[DD-RSH-CAM] B1 PbS, molybdenum interstitial (Mo_i): r_min(Mo–S), charge state q = +4 = 2.33 Å, r_min(Mo–S), charge state q = +3 = 2.43 Å, r_min(Mo–S), charge state q = +2 = 2.46 Å, r_min(Mo–S), charge state q = +1 = 2.47 Å